Calculated properties

Compound; Space group; System; Functional; Remark; Result
Hf2Cr3Si; No. 194; La-on-Hf substitution (La_Hf), 1 in 12; AM05; doubtful: it includes the strain energy of another functional's geometry; substitution energy 2.47 eV
(010)-oriented ZrTiTe3 surface; No. 11; 7.6 Å film; SCAN+rVV10; -; ionization energy 4.74 eV
Li4S3OH4; No. 6; -; DFT (r2SCAN); -; volume 13.3 Å³ per atom
CaMg2Rh; Pnma; neutral Rh vacancy, 32-atom cell; DFT (PBEsol); -; density of states within about 0.4 eV of the Fermi level 0.516 states/eV per atom
MgLuAlO4; No. 160; -; hybrid DFT (HSE06); -; computed smallest direct gap 5.665 eV
(110)-oriented MgRuIrSn surface; No. 216; 8.9 Å film; DFT (PBEsol); -; density of states within about 0.2 eV of the Fermi level 0.797 states/eV per atom
(010)-oriented Fe4Co surface; No. 69; 7.9 Å film; HSEsol; -; work function 4.87 eV
(10-11)-oriented Ag7Cu2 surface; No. 164; 9.7 Å film; hybrid DFT (HSE06); -; density of states within about 0.2 eV of the Fermi level 0.241 states/eV per atom
Au2Cu3; No. 166; -; OFR2; -; density of states within about 0.2 eV of the Fermi level 0.295 states/eV per atom
Nb3Rh; No. 123; W-on-Nb substitution (W_Nb) (next to 8 Nb), 1 in 24; vdW-DF3-opt1; -; density of states within about 0.4 eV of the Fermi level 0.919 states/eV per atom
Ga3Al2As2P3; F222; -; revPBE0; -; computed band gap 2.73 eV
ScOF; Pnma; P substituting for O, 1 in 16; hybrid DFT (HSE06); -; substitution energy 8.83 eV
(010)-oriented MnFe4Ni surface; No. 38; 7.1 Å film; DFT (PBEsol); -; computed band gap 0.00 eV
V2Si2O7; No. 12; In-on-Si substitution (In_Si), 1 in 6; hybrid DFT (HSE06); doubtful: the cell isn't fully relaxed; "computed widest gap near the Fermi level 1.385 eV; computed gap between filled and empty levels 0.685 eV; net spin moment of the cell 11 μB; largest spin moment on one atom 1.623 μB"
ZrFe4SiGe; Cmmm; -; rVV10; -; "density of states within about 0.4 eV of the Fermi level 0.903 states/eV per atom; spin polarisation near the Fermi level -3.17 %; largest spin moment on one atom 0.971 μB"
SrV2P4O14; No. 2; N-on-P substitution (N_P) (site 1 of 2), 1 in 8; hybrid DFT (HSE06); doubtful; computed widest gap near the Fermi level 1.829 eV